With DFT (r2SCAN), we obtain for Tb4HgS2 (R-3m) a formation enthalpy of -1.4 eV/atom.

Calculations on Sr2ScTaO6 (#14) with hybrid DFT (HSE06) yield a net spin moment of 0.0 μ_B/atom.